Simulation summary

Formula & Symmetry & Case & Theory & Lowest optical phonon at the zone centre (negative if imaginary) [cm⁻¹] \\
\hline
Al5PAs2Sb2 & Imm2, No. 44 & - & PET-OMat-S (machine-learned potential) & 53.88 \\
beta-PtO2 & Pnnm, No. 58 & [001] axis strained uniaxially by -3% & GGA-PBEsol & 178.8 \\